DFT results

With DFT (r2SCAN), we obtain for BiCoZr (#216) a calculated band gap of 1.15 eV. Calculations on HfMo2TiO8 (P2/m) (+1.5% uniaxial strain along [001]) with hybrid DFT (HSE06) yield a calculated band gap of 0.00 eV. With LAK, we obtain for Y3Si6N11 (#100) a calculated band gap of 3.69 eV. With DFT (r2SCAN), we obtain for Ti3SiO8 (C2/m) a calculated band gap of 1.89 eV. Calculations on MgAgPO4 (Cmcm) with HSE06@PBE yield a calculated band gap of 3.68 eV. With PBE0, we obtain for AlIn4P2Sb3 (#44) (+1% biaxial (001) strain at constant perpendicular cell length) a calculated band gap of 1.09 eV. With DFT (r2SCAN), we obtain for LaSi2NbO8 (#119) a calculated band gap of 2.62 eV. With DFT (r2SCAN), we obtain for ZrHf2SiO8 (#160) a calculated band gap of 2.90 eV.